{"compound": "CuInSc", "space_group": "P6_3/mmc", "method": "r2SCAN", "net magnetic moment [μB/atom]": 0.00}
{"compound": "Li3Ni5O10", "space_group": "P-1", "method": "r²SCAN+U", "net magnetic moment [μB/atom]": 0.00}
{"compound": "HfS2", "space_group": "Pnma", "method": "r2SCAN", "net magnetic moment [μB/atom]": 0.00}
{"compound": "Ba4I3S", "space_group": "P2/c", "method": "r²SCAN+rVV10", "net magnetic moment [μB/atom]": 0.00}
{"compound": "SrAl3Si", "space_group": "I4mm", "method": "r2SCAN", "net magnetic moment [μB/atom]": 0.00}
{"compound": "tenorite (CuO)", "method": "r²SCAN+U", "net magnetic moment [μB/atom]": 0.00}
{"compound": "Li3V4O12", "space_group": "P1", "method": "r2SCAN", "remark": "the magnetic order is undecided", "net magnetic moment [μB/atom]": 0.00}
{"compound": "Ta5Ti2", "space_group": "I4/mmm", "method": "r2SCAN", "net magnetic moment [μB/atom]": 0.00}
{"compound": "STe4Zn5", "space_group": "Imm2", "method": "r2SCAN", "net magnetic moment [μB/atom]": 0.00}
{"compound": "FeNi6Ti", "space_group": "P4/mmm", "method": "r2SCAN", "net magnetic moment [μB/atom]": 0.66}
{"compound": "RbTbTe3Zn", "space_group": "Cmcm", "method": "r²SCAN+rVV10", "remark": "4f moments left out", "net magnetic moment [μB/atom]": 0.00}
{"compound": "Cr8Re", "space_group": "I4/mmm", "method": "r2SCAN", "net magnetic moment [μB/atom]": 0.00}